Simulation summary

orthorhombic ordered InP0.2As0.6Sb0.2 in Imm2, No. 44, (100) face, 8.7 Å film by TM → CBM depth below vacuum 3.92 eV
monoclinic NiCo2TiSi2 in P21/m, No. 11, (010) face, 5.4 Å film by hybrid DFT (HSE06) → vacuum work function 4.57 eV
MnPt3O8, sheet by PBEsol+DMFT → largest screened d-shell local moment in the paramagnetic phase 3.012 μ_B, largest instantaneous d-shell moment m_inst 3.196 μ_B
tetragonal ordered Ca4As2.5P0.5 in I-4, No. 82 by DFT (r2SCAN) → unit cell dimension a 8.877 Å, length of lattice vector c 8.909 Å